Calculated properties

Compound & Symmetry & measured & Theory & Remark & Energy of formation [eV/atom] \\
\hline
hexagonal Ge$_5$Sn & P6$_3$mc, hexagonal & - & GGA-PBEsol & - & 0.05 \\
hexagonal AlCuTi & P6$_3$/mmc, hexagonal & - & GGA-PBEsol & - & -0.31 \\
tetragonal AlMg$_3$Ti$_4$ & P4/mmm, tetragonal & - & r²SCAN & - & 0.10 \\
tetragonal In$_5$NSb$_4$ & I$\bar{4}$, tetragonal & - & r²SCAN & - & -0.12 \\
orthorhombic Ag$_2$GeSe$_4$Si & Fmm2, orthorhombic & - & SevenNet-l3i5 (machine-learned potential) & - & -0.22 \\
trigonal Be$_4$S$_5$Se$_3$Zn$_4$ & P3m1, trigonal & - & LDA & doubtful: it includes the strain energy of another functional's geometry & -0.87 \\
orthorhombic AuNi$_3$Sr$_2$Zn$_4$ & Amm2, orthorhombic & - & GGA-PBEsol & - & -0.22 \\
NaBa2O6I & Fm-3m & - & GGA-PBEsol & - & -1.93 \\
KTlH2F4 & I422 & - & mBEEF & - & -2.11 \\
monoclinic Bi$_3$S$_4$Se$_2$Y & Pm, monoclinic & - & HSE06+D3(BJ) & - & -0.92 \\
orthorhombic Ir$_2$PtZn$_4$ & Cmmm, orthorhombic & - & GGA-PBEsol & - & -0.24 \\
SrCuGe3 & I4mm & - & HSE & - & -0.31 \\
BaAuH3 & R3m & - & r²SCAN & - & -0.42 \\
rhombohedral Li$_2$Si & R$\bar{3}$m, rhombohedral & - & HSE & - & -0.21 \\
rhombohedral Cd$_2$Pb$_2$S$_3$Te & R3m, rhombohedral & - & revTPSS & doubtful: it includes the strain energy of another functional's geometry & -0.36 \\
cubic Lu$_3$Ni$_4$Sb$_4$Y & P$\bar{4}$3m, cubic & - & GGA-PBEsol & - & -0.91 \\
Ca2GeSiN4 & I-4 & - & LDA & doubtful: it includes the strain energy of another functional's geometry & -1.24 \\
trigonal HfMoPtS$_6$ & P3m1, trigonal & - & LDA & - & -0.96 \\
monoclinic CaS$_2$Sn$_2$SrTe$_2$ & P2/m, monoclinic & - & r²SCAN & - & -1.12 \\
Sc2Cu3RhSi4 & C222 & - & HSE & - & -0.67 \\
orthorhombic PtS$_4$Sn & Imma, orthorhombic & - & r²SCAN+rVV10 & - & -0.57 \\
monoclinic AlAs$_2$In$_3$PSb & Cm, monoclinic & - & LAK & doubtful: it includes the strain energy of another functional's geometry & -0.39 \\
Mg2C3 & C2/m & Mg2C3 (hexagonal): formation enthalpy 79.5 kJ/mol (298.15 K) & RPA@r²SCAN & - & 0.08 \\
hexagonal GeNaSb & P6$_3$mc, hexagonal & - & HSE & - & -0.22 \\